revTPSS gives SrCaFe4As4 (Cmmm) (remark: doubtful: it includes the strain energy of another functional's geometry) a mixing energy relative to SrFe2As2 and CaFe2As2 in the I4/mmm structure of 9.762 meV per atom.